First-principles data

Formula, Symmetry, Method, "Near-Fermi-level density of states (DOS, window half-width ≈ 0.2 eV) [states/eV per atom]", Arithmetic mean of the Voigt and Reuss shear moduli [GPa], Young's modulus E in the Hill approximation [GPa], C11 [GPa], C12 [GPa], C13 [GPa]
TiPdSi, "P-62m, no. 189", GGA-PBEsol, 0.558, 88.39, 228.2, 294.9, 119.8, 141.4